DFT results

Within GGA-PBE, TiWO4 [Cmmm] (-2.4% biaxial strain in the (001) plane) is found to have a longest W bond length in the first coordination shell of 2.025 Å and a strain along the (001) plane normal of 2.329 %.